DFT results

H-terminated Si(100)-(2×1) (one H per dimer atom), band of the symmetric C-H stretch of CH3 bonded to C (one mode per cell) at the reacting site after the step Si-H* + Si(nPr)Cl3 → Si-Si(nPr)Cl2* + HCl, 1.2 nm² surface cell by r2SCAN+rVV10 (remark: the product may have lower forms) → harmonic wavenumber 3013 cm-1, anharmonic wavenumber (Morse estimate) 2883 cm-1, harmonic wavenumber with D in place of H 2164 cm-1
α-cristobalite SiO2(101) with a surface NH2 density of 4.9 nm⁻², loss peak (mostly the scissor of NH2 bonded to Si; the higher in wavenumber of 2 such) in the infrared difference spectrum (after less before, reacting groups only, field normal to the surface, 20 cm-1 line width) of the step N-H* + Hf(NEtMe)4 → N-Hf(NEtMe)3* + HNEtMe, 1.6 nm² surface cell by r2SCAN+rVV10 (remark: such values missed their lab check in r2SCAN+rVV10; one of several forms of this termination; the product may have lower forms) → harmonic wavenumber 1594 cm-1